Simulation summary

| Formula | Symmetry | Case | Theory | Remark | Result | observed |
|---|---|---|---|---|---|---|
| PtNiNb5Ti | Pmm2, #25 | (100)-plane biaxial strain: -0.75% | hybrid DFT (HSE06) | - | computed energy band gap 0.0 eV | - |
| MgZn2Bi2 | P-3m1 | - | hybrid DFT (HSE06) | doubtful: it includes the strain energy of another functional's geometry | formation energy 0.0 eV atom⁻¹ | - |
| Sn2Au2CaSr | P-3m1, #164 | - | TPSS | doubtful: it includes the strain energy of another functional's geometry | formation energy -0.7 eV atom⁻¹ | - |
| LiNO3 | R-3c, #167 | uniaxial strain ε = +1.5% along [1-100] | WC | - | electron effective mass m* 3.98 m0 | - |
| La2CrCu3P4 | P-4m2 | on the lattice of La2CrIr3P4 | DFT (PBEsol) | - | magnetic moment per atom 0.4 μB/atom | - |
| GaCd2LiSe4 | I-42m, #121 | - | DFT (r2SCAN) | - | formation energy -0.9 eV atom⁻¹ | - |
| In4BP2Sb3 | C2, #5 | - | PET-OMat-S (machine-learned potential) | - | min. optical phonon freq. at Γ (imag. as negative) -29.84 cm⁻¹ | - |
| YFeO3 | P4mm | - | PBEsol+DMFT | not the ground state | maximum long-time d-shell magnetic moment in the paramagnetic phase 4.657 Bohr magnetons; largest equal-time local magnetic moment of any d shell 4.688 Bohr magnetons | - |
| AgY2Ge6 | Amm2, #38 | - | DFT (r2SCAN) | - | ρ_calc 6.521 g/cc; average nearest-neighbour interatomic distance 2.598 Å; unit-cell edge length a 4.112 Å; unit-cell edge length b 4.037 Å; unit-cell parameter c 22.13 Å; average distance from the Ag site to its 5 nearest neighbors 2.547 Å | - |
| Ag3Cr | I4/mmm, #139 | - | SevenNet-l3i5 (machine-learned potential) | - | volume 18 Å³ per atom | - |
| Cd6S2SeTe3 | Cm, #8 | - | AM05 | - | computed minimum direct band gap 0.470 eV | - |
| MgZrCo2 | Fm-3m | +3% biaxial strain in the (110) plane | DFT (r2SCAN) | - | volume 15 Å³ per atom | - |
| Pb4S2SeTe | R-3m, #166 | R-3m ordering, 20% unlike pairs | SevenNet-0 (machine-learned potential) | - | C44 32.54 GPa; highest zone-center phonon frequency of the computed cell 217.3 cm⁻¹; energy relative to the R-3m ordering with 40% unlike pairs 1.208 meV atom⁻¹; Voigt-Reuss-Hill Poisson ratio ν_VRH 0.300; longitudinal acoustic velocity (polycrystalline average) 3.030 km/s; S-wave velocity of the polycrystalline material 1.620 km/s | - |
| TaSSe | R3m, #160 | - | rev-vdW-DF2 | - | density of states N(E) averaged over approximately EF ± 0.2 eV 0.783 states/eV per atom; avg. Fermi velocity vF 2.640 10⁵ m/s | - |
| Ca4N2ClI | R-3m | - | PBE0 | - | computed energy band gap 4.1 eV | - |
| Hg4ZnSe2Te3 | I-4m2, #119 | +1% equibiaxial strain in (001), other strain components zero | Stillinger-Weber (force field) | - | E(ε) − E(0) 1.955 meV atom⁻¹; ⟨σ∥⟩ (tension positive) 1.017 GPa | - |
| AgPd4 | R-3m, #166 | uniaxial strain ε = -1% along [11-20] | DFT (r2SCAN) | - | volume 15 Å³ per atom | - |
| Ti3VN4 | Cmmm | - | DFT (PBEsol) | - | volume 9 Å³ per atom | - |
| cubic Al3Pu | - | - | DFT (PBEsol) | - | formation energy -0.4 eV atom⁻¹ | Al3Pu (phase not stated): formation enthalpy = -180.8 kJ/mol |
| TaHgCu | P4/nmm | - | PET-OMat-S (machine-learned potential) | without LO-TO splitting | highest phonon wavenumber at q = 0 (without LO–TO splitting) 180 cm⁻¹ | - |
| Rh7Ag | Fm-3m | - | PET-OMat-S (machine-learned potential) | - | GH 112.8 GPa; Hill-averaged Young's modulus 287.4 GPa; C11 316.9 GPa; C12 158.6 GPa; C44 143.1 GPa; Voigt-Reuss-Hill Poisson ratio ν_VRH 0.273 | - |
| FeYI | P-3m1, #164 | in the unit cell of YGaI | PBEsol+DMFT | - | maximum long-time d-shell magnetic moment in the paramagnetic phase 1.112 Bohr magnetons; largest equal-time local magnetic moment of any d shell 2.100 Bohr magnetons; mass enhancement m*/m 2.553 | - |
| Ni4PtCo2Fe | Pmmm, #47 | - | PET-OMat-S (machine-learned potential) | - | formation energy -0.1 eV atom⁻¹ | - |
| Ni5GeSi | P4/mmm, #123 | - | DFT (PBEsol) | - | formation energy -0.4 eV atom⁻¹ | - |